WSe<sub>2</sub>, nanosheet by r2SCAN meta-GGA → calculated smallest direct gap 1.639 eV
Mg<sub>2</sub>CdZnO<sub>4</sub> (R3m) by revTPSS → calculated smallest direct gap 1.346 eV